optB88-vdW run on hexagonal TaNbMo4P6 (P-6m2, no. 187), Sb-for-P substitution (next to 3 Mo and 3 Ta), 1 in every 18 substituted (remark: doubtful: it includes the strain energy of another functional's geometry) finished: energy of substitution = 2.64 eV